formula  symmetry  method  spin splitting of the valence band [meV]  valence-band spin-splitting strength αv [eV Å]  conduction-electron spin splitting [meV]  coefficient α of the linear-in-k spin splitting in the conduction band [eV Å]
FrMg₄Bi₂Sb  P4/mmm  r2SCAN + SOC  0.00  0.00  0.00  0.00
Cs₂Na₂ZrTe₄  C222  r2SCAN + SOC  6  0.13  0.00  0.09